* AlI3 adsorbed on (110)-oriented, Al/Ir-terminated IrAl after prior adsorption of 2.9 CH2CHCH2 per nm², 1.02 nm² cell: rev-vdW-DF2 nearest surface Ir distance from adsorbate Al 2.46 angstrom, nearest surface Ir distance from adsorbate I 2.75 angstrom, d_max(Al-I) within the adsorbate 2.71 angstrom